Computed values

| Compound | Space group | System | Theory | Remark | Highest optical phonon frequency at Γ [cm^-1] |
|---|---|---|---|---|---|
| In₅Ga₂As₃Bi₄ | R3m, No. 160 | - | r²SCAN | without LO-TO splitting | 232 |
| Sn₂Pb₂MgSe₅ | Imm2, No. 44 | - | MACE-MPA-0 (machine-learned potential) | without LO-TO splitting | 206 |
| Y₂SeH₄ | R3̄m, No. 166 | - | r²SCAN | without LO-TO splitting | 1213 |
| Al₂W₃Ti₃C₄ | P3̄m1, No. 164 | - | PET-MAD-S 1.6 (machine-learned potential) | without LO-TO splitting | 668 |
| CdHgSSe | Pmm2, No. 25 | - | PET-OMAD-S (machine-learned potential) | without LO-TO splitting | 251 |
| Cd₄SSeTe₂ | P3m1, No. 156 | - | Stillinger-Weber (force field) | without LO-TO splitting | 342 |
| Zn₃MgNa₂Rb₂As₄ | Fmm2, No. 42 | at a pressure of 3 GPa | HSE | without LO-TO splitting | 316 |
| Fe₂SrBaO₆ | Fm3̄m, No. 225 | - | GGA-PBEsol | without LO-TO splitting | 516 |
| KSnH | Ama2 | -2% biaxial strain in the (001) plane | r²SCAN | without LO-TO splitting | 1544 |
| CdZn4Se2Te3 | R3m | - | GGA-PBEsol | without LO-TO splitting | 228 |
| Pd₅FeRu₂ | I4/mmm, No. 139 | - | HSE | not the ground state; doubtful; without LO-TO splitting | 214 |
| ScSbSe₃ | P2₁/m, No. 11 | +2% strain along [100], no Poisson relaxation | r2SCAN+D3(BJ) | without LO-TO splitting | 267 |